Calculated properties

Crystal & Space group & Case & Theory & Remark & Result \\
\hline
gas-phase reaction CH3CH2NHCH3 → CH3NHCH2 + CH3 & - & - & a collision-limit estimate on ωB97M(2)//PBE0-D3(BJ) with Lindemann falloff & not checked against measurements & decadic logarithm of the maximum rate coefficient in s⁻¹ at 300 °C in 100 Pa of N$_2$ -12.6 \\
amorphous indium gallium zinc oxide with an atomic ratio of In:Ga:Zn = 2:1:2 & - & In atom (with a share of the trapped electrons; neighbours O at 2.12, 2.17, 2.20 and 2.25 Å; nearest metal In at 2.87 Å; 2.12 Å from the defect) at an O vacancy holding one H (charge -1; as H on metal; the missing O was bonded to 3 In; nearest metals In at 2.1 Å, In at 2.1 Å, In at 2.2 Å, Ga at 3.3 Å and In at 3.3 Å) & HSE06 ΔSCF on r²SCAN geometries & not checked against measurements; a learned potential made the glass; metals trap two of the electrons, and in HSE06 such forms are almost never as stable as charge +1; without the cell's charged background, about 0.2 eV higher per unit of positive charge & In 3d core-level binding energy shift relative to the In average in the defect-free film -0.21 eV \\
the aqueous equilibrium [Fe(H2O)6]³⁺ + H3SiO4⁻ ⇌ [Fe(H3SiO4)(H2O)5]²⁺ + H2O & - & ligand, in any protonation state: silicate & r²SCAN-D4/SMD//B3LYP-D4 with 12 explicit outer waters & the same calculation in ωB97M-V/SMD missed its lab check; the method's mean absolute error on like measurements is 1.9 log units & common logarithm of the equilibrium binding constant at 25 °C 8.3 \\
SiF adlayer on the Rh(111) surface & - & lateral cell area: 1.01 nm² & r²SCAN+rVV10//rev-vdW-DF2 & the surface itself rearranges; at best metastable in rev-vdW-DF2; the slab's lower magnetic state isn't used & mean energy of formation per adspecies at a surface density of 15.9 nm⁻², relative to HF(g), SiH$_4$(g) and H$_2$(g) -2.04 eV \\
amorphous In-Ga-Zn oxide (In:Ga:Zn = 1:2:1) & - & In atom (neighbours O at 2.13, 2.14, 2.18, 2.21, 2.21 and 2.46 Å; nearest metal Zn at 3.22 Å; 2.63 Å from the defect) at interstitial H (charge +1; as a hydroxyl; nearest metals Zn at 2.4 Å, In at 2.6 Å, In at 2.6 Å, Ga at 2.9 Å and Ga at 3.0 Å) & DFT-r2SCAN & such values missed their lab check, which had only other elements; a learned potential made the glass & C_Q(¹¹⁵In) 147 MHz; quadrupolar asymmetry parameter η$_Q$ 0.42 \\
surface reaction Al(CH$_3$CH(CH$_2$)CH$_3$)2(Me-amd)(ads) → Al(CH$_3$CH(CH$_2$)CH$_3$)(Me-amd)(ads) + CH$_3$CH(CH$_2$)CH$_3$(ads) on Al/Co-terminated CoAl(110) & - & Me-amd: N,N'-dimethylacetamidinate & rev-vdW-DF2 & this method missed its lab check; the program warned about an electronic state; the saddle has no imaginary mode on a rigid slab & forward activation barrier from the adsorbed reactant 0.39 eV \\
amorphous In$_2$O$_3$ with an O vacancy & - & model 2 (180 atoms/cell) & HSE06 (relaxed in HSE06) & a learned potential made the glass; not checked against measurements; the RPA puts such levels lower in energy & E$_{CBM}$ − ε(+2/0), each charge state in its own ground-state site -0.58 eV \\
peroxo species hosting self-trapped holes (charge state +2) in the amorphous phase of Ga$_2$O$_3$ & - & within a few Å of an O site at E$_V$, initial d(O–Ga) = 1.81, 1.90, 1.94 Å & DD-PBE0 & a learned potential made the glass; not checked against measurements, and a related check on crystals missed; one site in one model; includes a lasting rearrangement of the glass & (+2/0) charge transition level below the CBM 3.23 eV; (+2/0) charge transition level above the VBM 1.73 eV \\
clean Ru(0001) & - & reaction OctPO3H2 → C8H18O3P* + H* (by C-H scission; OctPO3H2 = octylphosphonic acid), slab cell with a surface area of 1.57 nm² & rev-vdW-DF2//r²SCAN+rVV10 & not checked against measurements & energy of the adsorbed products relative to the separated reactants, with surface annealing -2.19 eV \\
CH$_3$CH/γ-TiAl(110) (Al-terminated) & - & - & optB88-vdW//rev-vdW-DF2 & the same calculation in rev-vdW-DF2 missed its lab check & energy of formation from CH$_4$(g) and H$_2$(g) 1.29 eV \\
a-SiO$_2$ with a surface OH coverage of 4.1 per nm² & - & reaction O-H* + Hf(MeCp)2Me2 → O-Hf(MeCp)2Me* + CH4 (Hf(MeCp)2Me2 = dimethylbis(methylcyclopentadienyl)hafnium) at a full inhibitor layer of bis(dimethylamino)dimethylsilane (bound by SiMe2(NMe2)2 + H* → SiC4H12N* + C2H7N; 2.1 per nm²), less one molecule per cell,, surface cell area 1.45 nm², p = 10 Pa & transition-state theory on r²SCAN+rVV10 & not checked against measurements; one patch of a glass that a learned potential made; the reference layer relaxed to a lower form; the slab has a lower form; with estimated vibrations & log10(r$_{net}$ / s⁻¹) per site at 150 °C, competing reactions neglected -3.0; log10(r$_{net}$ / s⁻¹) per site at 250 °C, competing reactions neglected -3.0; log10(r$_{net}$ / s⁻¹) per site at 350 °C, competing reactions neglected -2.9 \\
MoP & P-6m2 & dissolved Co, rich limits set by the pure elements or spontaneous vacancies, ignoring other compounds & DFT-r2SCAN & this method missed its lab check & equilibrium E$_a$ for Mo-vacancy-assisted diffusion from the ground-state site, Mo-rich 5.97 eV; equilibrium activation energy Q for diffusion via Mo vacancies in the P-rich limit, measured from its lowest-energy site 4.56 eV \\
the aqueous equilibrium [Ru(OH)(H2O)5]²⁺ ⇌ [Ru(OH)2(H2O)4]⁺ + H⁺ & - & - & r²SCAN-D4/SMD//B3LYP-D4 with 12 explicit outer waters & the same calculation in ωB97M-V/SMD missed its lab check; the method's mean absolute error on like measurements is 2.6 log units & acid ionization constant (pK_a) at 25 °C 1.6 \\
Al & Fm-3m & H_i–H_i defect pair, supercell of 108 lattice sites, H–H distance 1.93 Å, 3 shared host neighbours, the two H having 4 and 6 Al neighbours respectively & DFT-r2SCAN & - & relaxation volume difference ΔΩ$_{rel}$ (pair minus sum of isolated defects) -1.7 Å^3; maximum displacement d$_{max}$ of the host atoms 0.14 Å; Bader charge on H (lower of 2 distinct values) -1.30 e; q$_{Bader}$(H), higher of 2 distinct values -1.13 e; shortest H-Al interatomic distance, lower of 2 distinct values 1.80 Å; d$_{min}$(H–Al), higher of 2 distinct values 1.95 Å \\
near-interface oxygen vacancy in a-HfO$_2$/a-InGaZn$_4$O$_7$ & - & 2.0 Å into the amorphous InGaZn4O7 from interface 2, total charge +1, reaction: H in the O vacancy → the vacancy + H on a nearby anion & DFT-r2SCAN & one path at one site in one model; may include a change elsewhere in the stack; only H's modes are counted; not checked against measurements & zero-point energy correction to the forward activation energy, with hydrogen -0.073 eV; ZPE correction to the forward barrier (D) -0.052 eV; ZPE correction to the reverse activation energy (H) -0.178 eV; ΔZPE of the reverse barrier with deuterium -0.126 eV; reaction-energy shift from zero-point motion for ¹H 0.105 eV; zero-point energy contribution to ΔE of reaction, with deuterium 0.074 eV \\
the gas-phase dissociation ZrF2Cl2 → ZrFCl2 + F & - & - & ωB97M-V//ωB97X-D3(BJ) & not checked against measurements & bond dissociation energy at 0 K 6.54 eV \\